Simulation summary

We ran r2SCAN-L on calcium nickel oxide (CaNiO2) in P4/mmm, #123 (under an applied pressure of 8 GPa) (remark: doubtful: the average over energy may be far from the value at the Fermi level itself, and can even change the other way) and found that its density of states within about 0.2 eV of the Fermi energy is 0.508 states/eV per atom.
When TaFe7 in Fm-3m (on the lattice of TaPd7) is calculated with OFR2, the density of states within about 0.2 eV of the Fermi energy is 1.345 states/eV per atom, the degree of spin polarisation around EF is -80.58 % and the maximum local spin moment is 3.035 Bohr magnetons.